formula, space group, case, method, remark, result
monoclinic hafnium oxide, "P21/c, monoclinic", W_Hf–V_Hf center, DFT (r2SCAN), W_Hf–v_Hf(+2) can rearrange into a lower defect; the host may rearrange around W_Hf–v_Hf(+2); a lower state of W_Hf–v_Hf(+2) may be missing; W_Hf–v_Hf can rearrange into a lower defect; the host may rearrange around v_Hf(0), E_bind (> 0 is attractive) for (W_Hf–V_Hf)²⁺ from W_Hf²⁺ + V_Hf⁰ -0.05 eV
baddeleyite (zirconia), -, Al_Zr–La_Zr center, DFT (r2SCAN), the host may rearrange around Al_Zr–La_Zr(0), E_bind (> 0 is attractive) for (Al_Zr–La_Zr)⁰ from Al_Zr⁰ + La_Zr⁰ 1.79 eV